We ran DFT-r2SCAN on YBiO2Se (space group #107) and found that its ω_max(Γ) of the simulation cell is 564.9 cm-1.
When In4AlGaAs4Sb2 (space group P1) is calculated with DFT-r2SCAN, the ω_max(Γ) of the simulation cell is 336.8 cm-1 and the energy of mixing ΔE_mix (reference states: In2AlAs2Sb and In2GaAs2Sb, both in space group Cm) is 0.596 meV/atom.
We ran DFT-PBEsol on SrSbN (space group P21/m) and found that its ω_max(Γ) of the simulation cell is 640.3 cm-1.
When Na3VO8 (space group #121) is calculated with r2SCAN+D3(BJ), the ω_max(Γ) of the simulation cell is 958.5 cm-1.
When Zn2Sn3O8 (space group #12) is calculated with DFT-r2SCAN, the ω_max(Γ) of the simulation cell is 676.7 cm-1.
We ran DFT-r2SCAN on FrAuS (space group #63) and found that its ω_max(Γ) of the simulation cell is 336.4 cm-1.
We ran PET-OMat-S (machine-learned potential) on Co2MnFe (space group P4/mmm) and found that its ω_max(Γ) of the simulation cell is 306.6 cm-1 and its energy of mixing ΔE_mix (reference states: CoFe and CoMn, both in space group Pm-3m) is 0.496 meV/atom.
We ran DFT-r2SCAN on Ba2Ag2PAs (space group #38) and found that its ω_max(Γ) of the simulation cell is 250.6 cm-1.